{"compound": "Mn2LaSi2C", "space_group": "No. 123", "system": "opposite spins on successive (001) layers", "method": "TM", "remark": "doubtful: it includes the strain energy of another functional's geometry", "E − EFM (FM-initialized reference) [meV per Mn atom]": -0.17}
{"compound": "GaMnInCl6", "space_group": "No. 149", "system": "opposite spins on successive (10-10) layers", "method": "vdW-DF-C09", "remark": "doubtful: it includes the strain energy of another functional's geometry", "E − EFM (FM-initialized reference) [meV per Mn atom]": -2.53}
{"compound": "MnGeSe4", "space_group": "No. 12", "system": "opposite spins on successive (001) layers", "method": "DFT-LDA", "remark": "doubtful: it includes the strain energy of another functional's geometry", "E − EFM (FM-initialized reference) [meV per Mn atom]": 45.35}
{"compound": "Ga2Mn2Si", "space_group": "No. 164", "system": "opposite spins on successive (11-20) layers", "method": "vdW-DF2", "remark": "doubtful: it includes the strain energy of another functional's geometry", "E − EFM (FM-initialized reference) [meV per Mn atom]": 136.0}
{"compound": "MnLaSiN", "space_group": "No. 129", "system": "opposite spins on successive (001) layers", "method": "HSE12", "remark": "doubtful: it includes the strain energy of another functional's geometry", "E − EFM (FM-initialized reference) [meV per Mn atom]": -1.37}
{"compound": "MnBa2B2O6", "space_group": "No. 12", "system": "treated as non-magnetic", "method": "GGA-PBEsol", "E − EFM (FM-initialized reference) [meV per Mn atom]": 2352}
{"compound": "Sc2MnTeO8", "space_group": "Cmmm", "system": "no spin", "method": "r²SCAN+rVV10", "E − EFM (FM-initialized reference) [meV per Mn atom]": 1877}
{"compound": "MnCdSSe", "space_group": "No. 25", "system": "opposite spins on successive (010) layers", "method": "SCAN+rVV10", "remark": "doubtful: it includes the strain energy of another functional's geometry", "E − EFM (FM-initialized reference) [meV per Mn atom]": -69.35}
{"compound": "ordered Hf0.8Zr0.2Mn", "space_group": "No. 123", "system": "treated as non-magnetic", "method": "WC", "remark": "doubtful: it includes the strain energy of another functional's geometry", "E − EFM (FM-initialized reference) [meV per Mn atom]": 10.32}
{"compound": "MnHgNa2Cl6", "space_group": "No. 146", "system": "treated as non-magnetic", "method": "r2SCAN meta-GGA", "E − EFM (FM-initialized reference) [meV per Mn atom]": 3507}
{"compound": "Pd4MnSc5", "space_group": "No. 123", "system": "opposite spins on successive (001) layers", "method": "MS0", "remark": "doubtful: it includes the strain energy of another functional's geometry", "E − EFM (FM-initialized reference) [meV per Mn atom]": -37.50}
{"compound": "MnSr3N3", "space_group": "No. 176", "system": "opposite spins on successive (0001) layers", "method": "mBEEF", "remark": "doubtful: it includes the strain energy of another functional's geometry", "E − EFM (FM-initialized reference) [meV per Mn atom]": -1.82}
{"compound": "Sr2Mn2OSe2F2", "space_group": "I4/mmm", "system": "no spin", "method": "BEEF-vdW", "remark": "doubtful: it includes the strain energy of another functional's geometry", "E − EFM (FM-initialized reference) [meV per Mn atom]": 1225}
{"compound": "Mn3Pd7", "space_group": "C2/m", "system": "spins alternating (010) planes", "method": "r2SCAN meta-GGA", "remark": "doubtful: it includes the strain energy of another functional's geometry", "E − EFM (FM-initialized reference) [meV per Mn atom]": -38.33}
{"compound": "Pd8Mn", "space_group": "No. 139", "system": "opposite spins on successive (001) layers", "method": "HSE06 hybrid DFT", "remark": "doubtful", "E − EFM (FM-initialized reference) [meV per Mn atom]": 210.4}
{"compound": "PtPdMnO6", "space_group": "No. 163", "system": "treated as non-magnetic", "method": "LDA+U", "remark": "doubtful: it includes the strain energy of another functional's geometry", "E − EFM (FM-initialized reference) [meV per Mn atom]": 2713}
{"compound": "manganese metagermanate (MnGeO3)", "space_group": "No. 15", "system": "treated as non-magnetic", "method": "r2SCAN meta-GGA", "E − EFM (FM-initialized reference) [meV per Mn atom]": 3085}
{"compound": "WMnMg2O6", "space_group": "No. 14", "system": "opposite spins on successive (001) layers", "method": "HSE06 hybrid DFT", "remark": "doubtful: it includes the strain energy of another functional's geometry", "E − EFM (FM-initialized reference) [meV per Mn atom]": -3.71}
{"compound": "MnS6F2", "space_group": "C2/m", "system": "no spin", "method": "r²SCAN+rVV10", "E − EFM (FM-initialized reference) [meV per Mn atom]": 3024}
{"compound": "Nb2MnS4Se2", "space_group": "No. 156", "system": "opposite spins on successive (10-10) layers", "method": "r²SCAN+rVV10", "remark": "doubtful: it includes the strain energy of another functional's geometry", "E − EFM (FM-initialized reference) [meV per Mn atom]": -83.82}
{"compound": "η-Mn3N2", "space_group": "I4/mmm", "system": "no spin", "method": "AM05", "remark": "doubtful: it includes the strain energy of another functional's geometry", "E − EFM (FM-initialized reference) [meV per Mn atom]": -35.79}
{"compound": "MnTcF6", "space_group": "Fm-3m", "system": "no spin", "method": "PBEsol+U", "E − EFM (FM-initialized reference) [meV per Mn atom]": 5267}
{"compound": "Mn2Ge", "space_group": "No. 194", "system": "treated as non-magnetic", "method": "WC", "remark": "doubtful: it includes the strain energy of another functional's geometry", "E − EFM (FM-initialized reference) [meV per Mn atom]": 238.6}
{"compound": "GaMn4C2As", "space_group": "No. 187", "system": "treated as non-magnetic", "method": "RPA@PBEsol", "remark": "doubtful: it includes the strain energy of another functional's geometry", "E − EFM (FM-initialized reference) [meV per Mn atom]": 161.1}